We ran r²SCAN on CaPd3V4O12 in Im-3 and found that its density of states within about 0.4 eV of the Fermi level is 0.420 states/eV per atom, its spin polarisation near the Fermi level is 81.27 % and its largest spin moment on one atom is 0.945 μB.